First-principles data

ZrSiO$_4$ (space group I4$_1$/amd, #141) was studied in r2SCAN for the defects, against the other code's G0W0 band edges, where its p-type limit of E$_F$ − E$_V$(G0W0) equals 1.53 eV and its depth of the n-type pinning level below the G₀W₀ quasiparticle CBM equals 0.53 eV.
Within a search for surface states (r2SCAN), Mg2SnO4 (space group Pbam) is found to have a computed energy depth to which empty surface states extend into the bandgap of 0.00 eV, a computed band gap narrowing due to occupied surface states of 0.06 eV and a computed total in-gap energy width of surface states of 0.06 eV.
Within r2SCAN+rVV10, rhombohedral As$_2$Te$_3$ is found to have a net spin moment of 0.00 μ_B/atom.
Within r²SCAN, Al$_7$C$_3$N$_3$ (space group P6$_3$mc, #186) is found to have an elongation of the equilibrium crystal habit of 1, a flatness of the minimum-surface-energy crystal shape of 1.22, a percentage of total facet area from the dominant form in the equilibrium morphology of 60 %, a weighted surface energy γ̄ (Wulff shape) of 1.397 J/m^2 and a formation energy E$_f$ of 5 nm NPs of -0.623 eV atom⁻¹.
Within r2SCAN+rVV10, CsLaZnS$_3$ (space group Cmcm, #63) is found to have a heat of formation of -1.78 eV atom⁻¹.
Within r2SCAN+rVV10, the (10-10) face of Hf$_9$Re$_4$O$_3$ (space group P6$_3$/mmc, #194) is found to have a surface energy σ of 2.24 J/m^2.
Within r²SCAN, Cu$_8$Hg$_3$AuGe$_4$Te$_8$S$_8$ (space group Cm, #8) is found to have a ρ$_{calc}$ of 6.22 g cm⁻³, a formation energy with respect to competing phases of 88 meV per atom, an E$_{coh}$ per atom of 3.11 eV atom⁻¹ and an electronic DOS g(E$_F$) of 0.29 per eV per atom.
Within HSE, KAlO$_2$ (space group Fd-3m, #227) is found to have a computed band gap E$_g$ of 4.56 eV.
$\mathrm{B_{i}}$ in Ta$_3$Ge (space group I-4, #82) was studied in r²SCAN, where its interstitial boron binding energy equals -0.08 eV, its relaxation volume of one B interstitial equals 6.3 Å^3 and its change in total magnetic moment of the cell on adding one B atom equals 0.00 μ_B.
Within the study of a defect (r2SCAN, against HSE06's band edges), $\mathrm{Cu_{Zn}}$ in CaZnOS (space group P6$_3$mc, #186) is found to have a defect formation energy at mid-gap under the most favorable growth conditions of 0.45 eV.
AgMgGaTe$_3$ (space group Cm, #8) was studied in r²SCAN, where its elastic shear modulus equals 15 GPa and its Young's modulus E equals 40 GPa.
TaNb$_4$C$_4$ (space group I4/m, #87) was studied in r2SCAN, from the Fermi surface, where its directionally averaged Drude plasma energy equals 4.00 eV.